Computed values

[r²SCAN+D3(BJ)] rhombohedral Ag2IrBr6 (R-3): average DOS within approximately ±0.2 eV of the Fermi level = 0.991 states/eV per atom, isotropic shear modulus μ (Hill approximation) = 8.39 GPa, modulus of elasticity (Hill average) = 22.48 GPa, C11 = 49.78 GPa, C12 = 30.85 GPa, C13 = 12.03 GPa
[TASK] tetragonal Sn5Se4Te (I4/mmm): reflectance at 589 nm = 55.25 %, optical constant n at 589 nm = 4.976, extinction coefficient k at 589 nm = 2.961, optical constant n at 193 nm = 0.729, extinction coefficient k at 193 nm = 1.643
[DFT (r2SCAN)] orthorhombic LuGeSi (Cmcm): Debye temperature derived from elastic moduli = 336.9 K
[MACE-MPA-0 (machine-learned potential)] HfPtIn (P-62m): lowest optical phonon frequency at Γ (imaginary shown as negative) = 57.02 cm^-1
[r²SCAN+D3(BJ)] monoclinic BaVI4 (P2/m): crystal density = 4.694 g/cm^3, average distance from each atom to its closest neighbor = 2.996 angstrom, cell parameter a = 6.845 angstrom, lattice parameter b = 4.407 angstrom, unit cell dimension c = 8.172 angstrom, ⟨dNN⟩ (Ba site, 6-fold coordination) = 3.400 angstrom
[DFT (r2SCAN)] orthorhombic Ta2W6NbMo (Amm2): cell parameter a = 3.196 angstrom, lattice parameter b = 4.530 angstrom, unit cell dimension c = 22.64 angstrom, crystal density = 16.76 g/cm^3, average distance from each atom to its closest neighbor = 2.748 angstrom
[DFT (LDA)] monoclinic BaSBr (C2/m): average volume per atom = 30 Å^3/atom
[DFT (PBEsol)] Ga2SiO (I-42d): ΔEf = -0.5 eV per atom
[DFT (r2SCAN)] monoclinic W6Si3C2N (P2), +0.5% (001) biaxial strain: cell parameter a = 4.140 angstrom, lattice parameter b = 6.168 angstrom, unit cell dimension c = 6.357 angstrom, crystal density = 12.96 g/cm^3, average distance from each atom to its closest neighbor = 2.277 angstrom, shortest bond length from C to its first coordination sphere = 2.174 angstrom
[DFT (r2SCAN)] ilmenite-type zinc metastannate: ΔEf = -1.7 eV per atom
[PBEsol+DMFT] cubic ZrPdAuIn (F-43m), +1% (111) biaxial strain: maximum dynamically screened moment of a d shell in the paramagnetic state = 0.019 μ_B, largest instantaneous d-shell magnetic moment = 0.714 μ_B, m*/m_band = 1.006
[DFT (PBEsol)] orthorhombic Au2TeS (Cmc21): lowest optical phonon frequency at Γ (imaginary shown as negative) = 22.95 cm^-1
[DFT (r2SCAN)] CsPO2 (P3121): crystal density = 3.498 g/cm^3, average distance from each atom to its closest neighbor = 1.917 angstrom, cell parameter a = 6.340 angstrom, unit cell dimension c = 8.015 angstrom, ⟨dNN⟩ (P site, 2-fold coordination) = 1.508 angstrom
[DFT (LDA)] AsPTe2S4 (P1) (remark: doubtful): directionally averaged hole effective mass (harmonic mean) = 0.705 mₑ
[hybrid DFT (HSE06)] cubic Ti4Rh4AsP3 (P-43m): theoretical E_gap = 1.7 eV
[hybrid DFT (HSE06)] monoclinic V8CrMo3 (C2/m), +1.5% (100) biaxial strain: theoretical E_gap = 0.0 eV